Simulation summary

[r2SCAN] Li2AgSn intermetallic (space group Fm-3m), neutral Li-on-Sn antisite defect (LiSn), 32-atom cell, chemical potentials of the pure elements: defect formation energy = 0.5 eV
[PBEsol] iron antimonide FeSb2 (space group I4/mcm): lattice constant a = 6.280 Å, lattice constant c = 5.664 Å
[r2SCAN] MnBi intermetallic, slab model of the (10-10) surface, thickness ~11 Å, As replacing the outermost Bi atoms: net moment = 1.9 μB/atom
[SevenNet-0 (machine-learned potential)] BiAlO3 (space group I4/mcm): volume = 11 Å³/atom
[optB88-vdW] WSSe (space group Cm), ultrathin sheet, number of layers: 1 (remark: doubtful: it includes the strain energy of another functional's geometry): energy of formation = -0.7 eV/atom
[PW91] marcasite-type FeP2(010) surface (space group Pnnm), film thickness 11.3 Å (remark: doubtful): ionization energy = 5.3 eV
[PBE] indium aluminum antimonide InAl2Sb3 (space group P1), neutral Al-on-In antisite defect (AlIn) (site 2 of 2), 24 atoms/cell: calculated widest gap near the Fermi level = 0.631 eV, calculated gap between filled and empty levels = 0.631 eV
[r2SCAN] Hf6Se10TeS, ultrathin sheet: electron affinity = 5.0 eV